DFT results

When a neutral vacancy on the Bi sublattice (VBi) in Al2Bi2SrO7 (space group R32, No. 155) (48-atom supercell, referenced to the pure elements) is calculated with r2SCAN+D3(BJ), the formation energy is 7.80 eV.